Calculated properties

HSE06 predicts that Sr2CuAs2O8 (space group C2/m) (temperature: 300) has a share of the heat-carrying phonons' scattering that is by four-phonon collisions at 300 K by the Boltzmann equation in HSE06 of 4.0 % and a free path beyond which half of the heat is carried at 300 K by the Boltzmann equation in HSE06 of 34.0 nm.

r2SCAN predicts that NaHf3N4 (space group Pm-3m) has a bulk modulus of 247 GPa.

r2SCAN gives B20-type MnGe an energy of formation of -0.07 eV per atom.

r2SCAN gives TaRhGa (space group P-62m) a density of 12.88 g/cm³, an energy above competing phases of 25 meV/atom, a cohesive energy of 5.96 eV/atom and a states at Fermi level of 0.49 per eV per atom.

r2SCAN predicts that Ni2O3 (space group R-3c) has a bulk modulus of 235 GPa.

r2SCAN gives the (10-17) surface of Sr3Sc4O9 (space group R3) a surface energy of 1.24 J/m².

r2SCAN+rVV10 predicts that Zn3SeS2 (space group Cc) has a volume of 20.3 Å³ per atom.

r2SCAN gives Fe2IrSi (space group F-43m) a largest atomic moment of 3.02 μB, a magnetisation of 1.23 T, a size of the spin polarisation at Fermi level of 2 % and a lead of parallel spins over the best other order of 172 meV per magnetic atom.

r2SCAN predicts that HgBeSe2 (space group I-42d) has a Debye mean of the sound speeds of 2.30 km/s, a highest sound speed in any direction of 4.14 km/s, a lowest sound speed in any direction of 1.65 km/s, an acoustic impedance of a polycrystal of 26.5 MRayl and a least lattice thermal conductivity at 300 K by Cahill's model of 0.54 W/(m K).

DD-RSH-CAM predicts that sapphire (Al2O3) has a calculated band gap of 10.06 eV. As measured, Al2O3 (R-3c) has a band gap of 8.7 eV (hR10, ceramic, >99% purity).

HSE06 with spin-orbit coupling where it matters, over all directions gives Cu2GaBS4 (space group I-4) (carriers: electrons) a mean electron mass of 0.48 electron masses.

r2SCAN+rVV10 gives the (0 1 0) facet of LaCu2In2 (space group C2/m) a work function of 3.87 eV.

r2SCAN predicts that Mg2CdZn2S5 (space group I-4m2) has a net moment of 0.00 μB per atom.

r2SCAN predicts that the (210) surface of TaGe (space group P213) has a work function of 4.57 eV.

r2SCAN predicts that huntite-type YGa3(BO3)4 has a density of 4.62 g/cm³, an energy above competing phases of 5 meV/atom and a cohesive energy of 6.17 eV/atom.

r2SCAN+rVV10 gives Sb5Se8 (space group F-43m) an energy of formation of -0.18 eV per atom.